Computed values

r2SCAN ΔSCF on r2SCAN+rVV10 geometries predicts that a surface Hf atom (bonded to 4 F and 4 O; 2.2 Å below the adsorbate-free surface's top heavy atom) beside intact adsorbed EtCOOH on fluorinated monoclinic HfO2(-111) surface (18.3 F/nm²) (areal coverage of 0.76 per square nanometer) (remark: its lab check passed, but had no case like this; the surface is metastable, as it has a lower form; its calibration, in a metal, may not carry over; a bond of the surface opens; less sure for a transition metal in a compound) has a core-level Hf 4f7/2 binding energy (from the vacuum level of the adsorbate-free surface, calibrated to one measured line) of 24.74 eV.